Q: What does DFT (LDA) give for VMoPt$_4$ (Pmmm, No. 47)?
A: The density of states N(E) averaged over approximately E$_F$ ± 0.4 eV is 0.676 states/eV per atom.

Q: What does DFT-HSE06 give for BaSrLaO$_3$ (C2/c, No. 15)?
A: The density of states N(E) averaged over approximately E$_F$ ± 0.4 eV is 0.217 states/eV per atom.

Task: estimate the rVV10 result for W2MoVS8 (Imm2) (remark: doubtful).
Answer: density of states N(E) averaged over approximately E$_F$ ± 0.4 eV 0.296 states/eV per atom

Task: estimate the DFT-PBEsol result for Ir$_3$Se$_2$Te$_4$ (C2/m, No. 12).
Answer: density of states N(E) averaged over approximately E$_F$ ± 0.4 eV 0.211 states/eV per atom

Task: estimate the DFT-HSE06 result for antimony substituting for ruthenium (site 1 of 2) in 9R-barium ruthenium trioxide (R$\bar{3}$m, No. 166) (site fraction 1/6).
Answer: density of states N(E) averaged over approximately E$_F$ ± 0.4 eV 0.309 states/eV per atom

Task: estimate the vdW-DF3-opt2 result for Ca2PdAl3 (P63/mmc).
Answer: density of states N(E) averaged over approximately E$_F$ ± 0.4 eV 0.447 states/eV per atom

Q: What does r2SCAN+SOC give for a neutral gold-on-magnesium antisite (site 1 of 2) in Mg$_2$Au (Pnma, No. 62) (24-atom supercell)?
A: The density of states N(E) averaged over approximately E$_F$ ± 0.4 eV is 0.301 states/eV per atom.

Q: What does r2SCAN+D3(BJ) give for Zr$_4$NbC$_5$ (R$\bar{3}$m, No. 166)?
A: The density of states N(E) averaged over approximately E$_F$ ± 0.4 eV is 0.215 states/eV per atom.